3C-SiC (F-43m) with As on 3.12% of the C sites (1.5×10²¹ cm⁻³), periodic array of neutral dopants, at the undoped r2SCAN lattice, no spin-orbit coupling | r²SCAN (remark: not checked against measurements) | impurity potential seen by electrons 0.00 eV from EC at a crystal momentum transfer of 1.44 Å⁻¹ (rms matrix element × V_cell) 91 eV Å³
Fd-3m Ge_(1−x)P_x with x = 0.463% (2.0×10²⁰ substitutional P atoms per cm³), periodic array of neutral dopants, at the undoped r2SCAN lattice, no spin-orbit coupling, conduction band edge taken at L | LAK on r²SCAN geometries (remark: not checked against measurements) | impurity potential seen by electrons 0.03 eV from EC at a crystal momentum transfer of 1.11 Å⁻¹ (rms matrix element × V_cell) 84 eV Å³
SnO2 (P42/mnm) with Ti on 4.17% of the Sn sites (1.1×10²¹ cm⁻³), periodic array of neutral dopants, at the undoped r2SCAN lattice, no spin-orbit coupling | TASK on r²SCAN geometries (remark: not checked against measurements) | impurity potential seen by electrons 1.50 eV from EC at a crystal momentum transfer of 0.65 Å⁻¹ (rms matrix element × V_cell) 90 eV Å³
4H-SiC (space group P6₃mc) in which Ge replaces 2.78% of the Si atoms (1.3×10²¹ cm⁻³), periodic array of neutral dopants, site beside 4 C (hexagonal), at the undoped r2SCAN lattice, site symmetry 3m, no spin-orbit coupling | r²SCAN (remark: not checked against measurements; another form is close in energy, and other methods may prefer it) | impurity potential seen by electrons 0.40 eV from EC at a crystal momentum transfer of 0.79 Å⁻¹ (rms matrix element × V_cell) 6 eV Å³
SiGe (F-43m) with Pb on 3.12% of the Si sites (7.3×10²⁰ cm⁻³), ordered alloy, periodic array of neutral dopants, at the undoped r2SCAN lattice, no spin-orbit coupling | HSE06 on r²SCAN geometries (remark: not checked against measurements) | impurity potential seen by electrons 0.04 eV from EC at a crystal momentum transfer of 0.57 Å⁻¹ (rms matrix element × V_cell) 38 eV Å³
β-Ga2O3 (space group C2/m) doped with 3.2×10²¹ cm⁻³ Al (8.33% substitution on the Ga sublattice), periodic array of neutral dopants, site beside 6 O, at the undoped r2SCAN lattice, site symmetry m, no spin-orbit coupling | r²SCAN (remark: not checked against measurements; another form is close in energy, and other methods may prefer it) | impurity potential seen by electrons 1.74 eV from EC at a crystal momentum transfer of 0.87 Å⁻¹ (rms matrix element × V_cell) 21 eV Å³
InGaZnO4 (R3m) with Sc on 25% of the Zn sites (3.1×10²¹ cm⁻³), crystal with Ga and Zn in separate layers, periodic array of neutral dopants, at the undoped r2SCAN lattice, no spin-orbit coupling | LAK on r²SCAN geometries (remark: not checked against measurements) | impurity potential seen by electrons 2.69 eV from EC at a crystal momentum transfer of 1.12 Å⁻¹ (rms matrix element × V_cell) 13 eV Å³
InGaZnO4 (R3m) with F on 2.78% of the O sites (1.4×10²¹ cm⁻³), crystal with Ga and Zn in separate layers, periodic array of neutral dopants, site beside 1 Ga and 3 Zn, at the undoped r2SCAN lattice, site symmetry m, no spin-orbit coupling | r²SCAN (remark: not checked against measurements; another form is close in energy, and other methods may prefer it) | impurity potential seen by electrons 1.51 eV from EC at a crystal momentum transfer of 0.73 Å⁻¹ (rms matrix element × V_cell) 12 eV Å³